compound; case; functional; remark; adsorption energy ΔE_ads (exothermic negative) [eV]
Al(CH3)3 on NiAl(110) (Al/Ni termination) precovered by 1-dimethylamino-2-propoxide at 1.2 per nm²; 1.64 nm² cell, dmap: 1-dimethylamino-2-propoxide; r2SCAN+rVV10//rev-vdW-DF2; "the same calculation in rev-vdW-DF2 missed its lab check on clean surfaces; the layer rearranges into a lower form than its reference; the search may have missed a lower arrangement of the layer"; -1.12